Formula  System  Method  Remark  Bader charge on O in the ground state [e]  Atoms-in-molecules (AIM) charge on O with the core vacancy present and its charge counted [e]  Core-hole-induced increase in the adsorbate's Bader electron count (overestimates CT)
α-cristobalite SiO₂(101) surface with 2.4 OSi(CH3)3 and 2.4 OH groups per nm²  O atom (in a molecule with no bond to the surface; bonded to C; accepting an H bond from O) of intact adsorbed EtCOOH, coverage 0.61 per nm²  r2SCAN on r2SCAN+rVV10 geometries  one of several forms of this termination; at best metastable, as a reacted form is lower  -1.23  -0.70  0.10